Computed values

[rev-vdW-DF2] monoclinic AlBP2 in C2/m: near-Fermi-level density of states (DOS, window half-width ≈ 0.2 eV) = 0.260 states/eV per atom
[PBEsol] ZrTiSiGe in Pmm2, -1.5% uniaxial strain along [100]: near-Fermi-level density of states (DOS, window half-width ≈ 0.2 eV) = 0.516 states/eV per atom, mean magnitude of the group velocity on the Fermi surface = 3.820 10⁵ m/s, strain energy = 1.958 meV atom⁻¹, uniaxial stress σ (positive in tension) = -2.360 GPa
[revPBE] L10 MnPd in P4/mmm (remark: not the ground state): near-Fermi-level density of states (DOS, window half-width ≈ 0.2 eV) = 0.405 states/eV per atom, mean magnitude of the group velocity on the Fermi surface = 5.925 10⁵ m/s, near-EF spin polarization = -34.32 %, maximum spin magnetic moment on a single atom = 3.954 Bohr magnetons; vs experiment: MnPd (CuAuI type, P4/mmm): ordered moment 4.4 μB (for Mn, 298 K, neutron diffraction)
[WC] tetragonal PbSnNb2O6 in P4/mmm: near-Fermi-level density of states (DOS, window half-width ≈ 0.2 eV) = 0.411 states/eV per atom